Calculated properties

## monoclinic CoCu$_{10}$Ni$_{3}$ (space group C2, monoclinic)
GGA-PBEsol results
N(E) within ~0.4 eV of E$_{F}$: 0.772 states/eV per atom
spin polarisation near the Fermi level: -27.87 %
maximum atom-resolved spin moment: 1.473 Bohr magnetons
excess enthalpy over a mechanical mixture of Immm Co$_{2}$Cu$_{5}$ and Immm Ni$_{2}$Cu$_{5}$: 6.907 meV atom⁻¹